Calculated properties

r2SCAN meta-GGA run on VTaN (space group #156), molybdenum at the tantalum position, sublattice concentration 1/9 finished: cell parameter a = 2.984 Å, unit-cell edge length c = 4.632 Å, doped-site bond distance d_avg, averaged over the 3 nearest neighbours = 2.163 Å, relative change in mean atomic volume = -0.583 %